Calculated properties

* Cu₂ZnSnTeSe₃ (space group Cm): a search for surface states (r2SCAN+rVV10, from the crystal's gap and with no slab) (remark: with no slab calculated) calculated surface E_g with a semi-local functional 0.00 eV
* BaHf₄N₆ (space group Cmcm): a search for surface states (r2SCAN) calculated surface E_g with a semi-local functional 0.52 eV
* In₅As₃Se₃ (space group Cm): a search for surface states (r2SCAN) (remark: may differ on a face or cut of like energy) calculated surface E_g with a semi-local functional 0.71 eV
* PtSnS (space group P2₁3): a search for surface states (r2SCAN) calculated surface E_g with a semi-local functional 0.65 eV
* BiCu3Te3 (space group R-3): a search for surface states (r2SCAN+rVV10) (remark: a narrow gap among heavy atoms, without spin-orbit coupling) calculated surface E_g with a semi-local functional 0.50 eV
* Ga₂GeTe (space group I-42d): a search for surface states (r2SCAN) (remark: may differ on a face or cut of like energy) calculated surface E_g with a semi-local functional 0.69 eV
* Ga₅P₃Te₃ (space group Pc): a search for surface states (r2SCAN) (remark: a narrow gap among heavy atoms, without spin-orbit coupling) calculated surface E_g with a semi-local functional 0.41 eV
* BST50 (BaSrTi₂O₆) (space group P4/mmm): a search for surface states (r2SCAN) (remark: may differ on a face or cut of like energy; the crystal distorts in a learned potential) calculated surface E_g with a semi-local functional 0.91 eV
* Pb₆GeO₈ (space group F-43m): a search for surface states (r2SCAN) calculated surface E_g with a semi-local functional 2.57 eV
* AgIn₂SbTe₂ (space group Cm): a search for surface states (r2SCAN) (remark: may differ on a face or cut of like energy; a narrow gap among heavy atoms, without spin-orbit coupling) calculated surface E_g with a semi-local functional 0.27 eV
* SrZr2O5 (space group Pnma): a search for surface states (r2SCAN) (remark: may differ on a face or cut of like energy) calculated surface E_g with a semi-local functional 4.18 eV
* YAlN2 (space group Pmc21): a search for surface states (r2SCAN) (remark: may differ on a face or cut of like energy) calculated surface E_g with a semi-local functional 1.55 eV